Calculated properties

compound & space group & case & method & remark & result \\
\hline
α-AlF$_3$ (11-20) & - & ligand transfer F* + B(CH3)3 → CH3* + BF(CH3)2, which hands CH3 to a top Al atom (originally bonded to 5 F), surface unit cell of 1.39 nm² & RPBE//r2SCAN+rVV10 & not checked against measurements & E(most strongly bound state found) − E(separated reactants) 0.13 eV; reaction energy from the deepest bound state found to the separated products 0.14 eV \\
Ti(OiPr)4 adsorbed on Si0.5Ge0.5(100)-(2×1), with one Cl on each dimer atom & - & coverage 0.41 per nm², reacted: split into TiC9H21O3Cl (with Cl from the surface, unbound) and C3H7O (on Si), 1 Ti-O bond opened & r2SCAN+rVV10 & not checked against measurements; one random arrangement of the alloy; other products may be lower & reactive adsorption energy relative to the gas-phase molecule (negative = exothermic) -1.09 eV \\
amorphous phase of In-Ga-Zn-O with 4:2:3 cation stoichiometry & - & O atom (bonded to 1 In and 3 Zn; 2.96 Å from the defect) at an O vacancy holding two H (charge 0; as two H on metals; the missing O was bonded to 1 In, 1 Ga and 2 Zn; nearest metals Ga at 1.6 Å, Zn at 1.9 Å, In at 2.5 Å, Zn at 2.7 Å and Zn at 3.4 Å) & DFT-r2SCAN & not checked against measurements; a learned potential made the glass; with the core hole its sign may differ & O 1s binding energy shift without final-state effects, relative to the O average in the defect-free film -0.27 eV; initial-state ΔBE(O 1s) vs. the same atom without the defect 0.14 eV \\
dissociation of adsorbed Co(CH$_2$CHCH$_2$)(CO)$_3$ into adsorbed Co(CH$_2$CHCH)(CO)$_3$ and H on Co/Si-terminated CoSi(100) with 20.5 preadsorbed Co atoms per nm² & - & 1.56 nm² surface supercell & r2SCAN+rVV10//rev-vdW-DF2 & the same calculation in rev-vdW-DF2 missed its lab check on clean surfaces' barriers; the energy of spin polarization is rev-vdW-DF2's; DFT didn't follow the whole path; the slab's lower magnetic state isn't used & transition-state energy relative to the gas-phase reactant -4.25 eV \\
amorphous In-Ga oxide (In:Ga = 1:5) & - & Ga atom (bonded to 4 O; 3.75 Å from the defect) at interstitial H (charge -1; as H on metal; nearest metals Ga at 1.6 Å, Ga at 2.3 Å, Ga at 2.4 Å, Ga at 2.8 Å and Ga at 3.0 Å) & HSE06 on r2SCAN geometries & such values missed their lab check; a learned potential made the glass; usually not the lowest form at this charge & ⁷¹Ga C_Q -21.8 MHz \\
reaction of Si(NH$_2$)$_3$(OSi(OH)$_3$) with HF in water to yield Si(OH)(NH$_2$)$_3$ and SiF(OH)$_3$ & - & 1 molar in pure water, molecules treated as undissociated, explicit solvent omitted & PBE0-D3(BJ)/SMD//B3LYP-D4 & checked against only a few measurements; the continuum hydrates HF too weakly & reaction free energy at 25 °C -23.2 kJ mol⁻¹ \\
wurtzite AlN & P63mc & Be on Al's site next to Ti on Al's site, in its lowest form at each charge & DFT-r2SCAN & not checked against measurements & trace of the relaxation volume tensor for q = +1, E$_F$ at the VBM 1.0 Å^3; defect relaxation volume in charge state +1 at E$_F$ = E$_{CBM}$ 7.8 Å^3; ∂E^f/∂ε$_{biax}$, (001) plane, tensile ε > 0, q = +1, E$_F$ = VBM 71 meV/%; rate of change of the formation energy with uniaxial-stress tensile strain along [100], q = +1, Fermi energy at the valence band edge, lowest value over orientations 25 meV/%; max ∂E$_{form}$/∂ε for [100] uniaxial stress, tension positive, maximum taken over orientations, charge state q = +1, ε$_F$ = VBM 26 meV/% \\
amorphous In-Ga-Zn oxide (In:Ga:Zn = 1:3:2) & - & hydroxyl's O at interstitial H (charge -1; with two electrons trapped on metals) & HSE06 ΔSCF on r2SCAN geometries & a learned potential made the glass; some sites may ionize in a larger cell; some sites include a lasting rearrangement of the glass; most sites are probably less stable than at charge +1 & 1σ spread of the O 1s core-level binding-energy shift over 33 sites 0.50 eV \\
monoclinic HfO$_2$ & P2$_1$/c & complex of a Sn-on-Hf substitution and a Sn-on-Hf substitution, charge +1, spin 1/2, about C1 symmetry, nucleus: Hf with 7 O at 2.04 to 2.24 Å, 2.24 Å from the atom with the most spin & r2SCAN on HSE06 geometries & - & spin-up minus spin-down electron count in the atom's Voronoi cell -0.012 electrons \\
amorphous In-Ga oxide (In:Ga = 2:1) & - & O atom (of a hydroxyl; neighbours In at 2.24 Å (which has 3 O), In at 2.29 Å (5 O), In at 2.33 Å (7 O); H at 0.994 Å; 0.99 Å from the defect) at interstitial H (charge -1; as a hydroxyl; nearest metals In at 2.6 Å, In at 2.6 Å, In at 2.6 Å, Ga at 2.8 Å and In at 2.9 Å) & HSE06 on r2SCAN geometries & such values missed their lab check; a learned potential made the glass; it may ionize in a larger cell; metals trap two of the electrons, and in HSE06 such forms are almost never as stable as charge +1 & oxygen-17 quadrupolar coupling C_Q -4.54 MHz; electric-field-gradient (EFG) asymmetry η 0.11 \\
Bi$_3$SbTe$_6$ & R-3m & Li interstitial defect, atomically ordered alloy & DD-RSH-CAM + a hydrogenic model with r2SCAN's band mass & a lower state may be missing; spin-orbit coupling matters here, and is left out; this method missed its lab check & transition level ε(0/+1) measured from the VBM 0.56 eV; donor ionization energy (0/+1) 0.00 eV \\
gas-phase dissociative ionization e⁻ + PhPO3H2 → C6H6O3P (SMILES [O]P(=O)(O)c1ccccc1) + H⁺ + 2 e⁻ & - & parent molecule: phenylphosphonic acid & CCSD(T)//ωB97X-D3(BJ) & not checked against measurements & thermodynamic threshold (T = 0 K) 18.51 eV \\
gaseous SnCl2(OH)2 & - & name: dichlorodihydroxotin & G0W0@ωB97X-D3(BJ)//ωB97X-D3(BJ) & not checked against measurements & BE of occupied level 8 (levels counted from the highest, degeneracies grouped) 17.0 eV; BE of occupied level 9 (levels counted from the highest, degeneracies grouped) 18.7 eV; BE of occupied level 10 (levels counted from the highest, degeneracies grouped) 25.5 eV; BE of occupied level 11 (levels counted from the highest, degeneracies grouped) 31.2 eV \\
gaseous PdH(hfac) & - & name: (hexafluoroacetylacetonato)hydridopalladium & binary-encounter-Bethe (BEB) theory on G0W0 levels//ωB97X-D3(BJ) & not checked against measurements & total electron-impact ionization cross section Q$_{ion}$(70 eV) 23.3 Å²; total electron-impact ionization cross section Q$_{ion}$(100 eV) 24.4 Å²; total electron-impact ionization cross section Q$_{ion}$(200 eV) 21.6 Å²; total electron-impact ionization cross section Q$_{ion}$(500 eV) 13.9 Å²; total electron-impact ionization cross section Q$_{ion}$(1000 eV) 8.78 Å² \\
layered hexagonal (held flat) AlN with Mg on 25% of the cation sites and W on 8.33% of the cation sites & - & stress-free, one quasi-random Al32Mg12W4N48 cell & HSE06 on r2SCAN+rVV10 geometries & not checked against measurements; a structure has almost no gap, so the k-mesh may be too coarse & energy difference from the wurtzite phase, E − E$_{wurtzite}$ 106.0 meV per formula unit \\
reaction Ir(EtCp)(chd)* → Ir(cyclo[C(CHCH3)CHCHCHCH])(chd)* + H* on Ir(111) precovered with 5.6 CO per nm² & - & 1.61 nm² cell, chd: 1,3-cyclohexadiene & rev-vdW-DF2 & this method missed its lab check on clean surfaces' barriers; any barrier to entering the layer is left out & transition-state energy relative to the gas-phase reactant -0.42 eV \\
the aqueous equilibrium [Mo(H2O)6]³⁺ + C2O4²⁻ ⇌ [Mo(C2O4)(H2O)4]⁺ + 2 H2O & - & ligand, in any protonation state: oxalate & ωB97M-V/SMD//B3LYP-D4 with 12 explicit outer waters & this method missed its lab check; the method's mean absolute error on like measurements is 2.5 log units & log K for binding at 25 °C 11.0; standard Gibbs free energy of reaction at 25 °C -62.6 kJ mol⁻¹ \\
amorphous phase of In-Ga-Zn-O with 2:3:1 cation stoichiometry & - & O atom (bonded to 3 In; 1.81 Å from the defect) at interstitial H (charge -1; as a hydroxyl; nearest metals In at 2.6 Å, In at 2.7 Å, In at 2.7 Å, In at 2.8 Å and In at 2.9 Å) & HSE06 on r2SCAN geometries & such values missed their lab check; a learned potential made the glass; it may ionize in a larger cell; metals trap two of the electrons, and in HSE06 such forms are almost never as stable as charge +1; includes a lasting rearrangement of the glass & oxygen-17 quadrupolar coupling C_Q 4.00 MHz \\
Pb/Ru(10-10) (single adatom) & - & - & DFT-PBEsol & - & distance to the closest Ru atom at the energetically most favorable site 2.82 Å; height h at the preferred adsorption site, above the top atom of the clean surface 1.85 Å; net Bader charge at the lowest-energy adsorption site 0.31 e; magnitude of the Hirshfeld atomic spin population N↑ − N↓ of the adatom at the minimum-energy site 0.00 Bohr magnetons \\
m-ZrO$_2$ & - & complex of a N-on-O substitution and a Sc-on-Zr substitution, charge -1, spin 1/2, on the O site with 4 Zr at a mean 2.21 Å, about C1 symmetry, nucleus: O with 4 Zr at 2.14 to 2.32 Å, 2.63 Å from the atom with the most spin & DFT-HSE06 & this charge is never the stable one & isotropic hyperfine interaction with the oxygen-17 nucleus -10.2 MHz; electron–nuclear dipolar coupling constant T for ¹⁷O (A∥ = A$_{iso}$ + 2T) -4.23 MHz; ¹⁷O quadrupole coupling constant -0.71 MHz; EFG asymmetry (V$_{xx}$ − V$_{yy}$)/V$_{zz}$ 0.78; spin-up minus spin-down electron count in the atom's Voronoi cell 0.024 electrons; PAW-sphere s spin population of the atom 0.001 electrons \\
the aqueous cleavage of the Si-O bond of Si(CF3)(OH)2-OSiH3 (a cluster model of a low-k film or a silane's monolayer) by HF with H3O⁺ & - & 3 further explicit waters, etchant at 1 mol/L, its parts already together, associative path & ωB97M-V/SMD//B3LYP-D4 & this method missed its lab check & electronic energy of the product complex relative to the isolated reactants -54.5 kJ mol⁻¹ \\
reaction Mo((CH3)3CN)2(N(CH3)2)2* + H* → Mo((CH3)3CN)2(N(CH3)2)* + HN(CH3)2* on Mo(321) precovered with 7.8 H per nm² & - & 1.67 nm² surface supercell & harmonic transition-state theory on rev-vdW-DF2 & this method missed its lab check on clean surfaces' barriers; the barrier may be too low, as DFT didn't follow the whole path; DFT didn't follow the whole path; may be too fast, as any rise to the separated fragments isn't counted & 200 °C forward rate constant per site at unit coverages, log10(k/s⁻¹) -1.4; 300 °C forward rate constant per site at unit coverages, log10(k/s⁻¹) 1.2; 400 °C forward rate constant per site at unit coverages, log10(k/s⁻¹) 3.0 \\
solution-phase reaction [Ge(H$_3$SiO$_4$)(OH)$_4$]⁻ + H$_4$SiO$_4$ ⇌ [Ge(H$_3$SiO$_4$)$_2$(OH)$_3$(H$_2$O)]⁻ in water & - & ligand, in any protonation state: silicate & r2SCAN-D4/SMD//B3LYP-D4 with 12 explicit outer waters & not checked against measurements, and ωB97M-V/SMD's mean absolute error on binding constants is 2.5 log units & logarithm of the equilibrium constant (log_10 K) at 25 °C 0.9 \\
reaction of [SiO$_2$(OH)$_2$]²⁻ with C$_9$H$_7$NO in water to give [SiO$_2$(C$_9$H$_6$NO)(OH)]²⁻ and H$_2$O & - & ligand, in any protonation state: 8-hydroxyquinolinate & PBE0-D3(BJ)/SMD//B3LYP-D4 with 12 explicit outer waters & not checked against measurements, and ωB97M-V/SMD's mean absolute error on binding constants is 2.5 log units & logarithm of the equilibrium constant (log_10 K) at 25 °C 1.2 \\